Simulation summary

triclinic RbHg$_2$AuCl$_8$ (P$\bar{1}$, No. 2) was studied in r2SCAN+rVV10, where its abs(C$_Q$) for Hg equals 504 MHz, its highest Hg NQR frequency equals 253 MHz, its principal EFG component V$_{zz}$ at the Au site equals -7.86 ×10²¹ V/m², its η of the EFG at Au equals 0.26, its abs(C$_Q$) for Au equals 104 MHz and its highest Au NQR frequency equals 52.5 MHz.
Within r²SCAN, tetragonal Li$_2$IrF$_6$ (P4$_2$/mnm, No. 136) is found to have an abs(C$_Q$) for Ir of 839 MHz and a highest Ir NQR frequency of 421 MHz.
V2IrSi2 (P4/mbm) was studied in r²SCAN, where its abs(C$_Q$) for Ir equals 152 MHz, its highest Ir NQR frequency equals 76.0 MHz and its principal EFG component V$_{zz}$ at the Si site equals 2.16 ×10²¹ V/m².
Within r²SCAN, orthorhombic LaRhPdAu (Pmmm, No. 47) is found to have an abs(C$_Q$) for Au of 277 MHz and a highest Au NQR frequency of 139 MHz.
orthorhombic Na$_2$AuBi (Cmcm, No. 63) was studied in r2SCAN+rVV10, where its abs(C$_Q$) for Au equals 447 MHz and its highest Au NQR frequency equals 242 MHz.
tetragonal Ca$_2$Pt$_3$AuGa$_4$ (P$\bar{4}$m2, No. 115) was studied in r²SCAN, where its abs(C$_Q$) for Au equals 220 MHz and its highest Au NQR frequency equals 110 MHz.
Within r²SCAN, monoclinic ScIrGa$_2$ (P2$_1$/m, No. 11) is found to have an abs(C$_Q$) for Ir of 257 MHz and a highest Ir NQR frequency of 130 MHz.
Within r²SCAN, rhombohedral Ba$_6$PdAu (R$\bar{3}$, No. 148) is found to have an abs(C$_Q$) for Pd of 9.89 MHz, a highest Pd NQR frequency of 2.97 MHz, a principal EFG component V$_{zz}$ at the Au site of 2.30 ×10²¹ V/m², a η of the EFG at Au of 0.00, an abs(C$_Q$) for Au of 30.5 MHz and a highest Au NQR frequency of 15.2 MHz.
Zr6NiAu2 (P-62m) was studied in r²SCAN, where its abs(C$_Q$) for Au equals 434 MHz and its highest Au NQR frequency equals 217 MHz.
Within r²SCAN, tetragonal SrIr$_2$GeSi (I4mm, No. 107) is found to have an abs(C$_Q$) for Ir of 100 MHz and a highest Ir NQR frequency of 51.7 MHz.
monoclinic K$_3$Sr$_2$OsO$_6$ (C2/m, No. 12) was studied in r²SCAN, where its abs(C$_Q$) for Os equals 19.9 MHz and its highest Os NQR frequency equals 10.5 MHz.
monoclinic Sr$_2$HgBr$_6$ (P2$_1$/c, No. 14) was studied in r2SCAN+rVV10, where its abs(C$_Q$) for Hg equals 154 MHz and its highest Hg NQR frequency equals 81.5 MHz.
orthorhombic CsOsTaO$_6$ (Imma, No. 74) was studied in r²SCAN, where its abs(C$_Q$) for Os equals 300 MHz and its highest Os NQR frequency equals 155 MHz.
Within r2SCAN+rVV10, monoclinic KHgCdCl$_5$ (C2/c, No. 15) is found to have an abs(C$_Q$) for Hg of 97.1 MHz and a highest Hg NQR frequency of 54.3 MHz.
BaAuZn2 (R3m) was studied in r²SCAN, where its abs(C$_Q$) for Au equals 431 MHz and its highest Au NQR frequency equals 216 MHz.
cubic Cu$_2$Hg$_2$SF$_6$ (Fd$\bar{3}$m, No. 227) was studied in r²SCAN, where its abs(C$_Q$) for Hg equals 513 MHz and its highest Hg NQR frequency equals 256 MHz.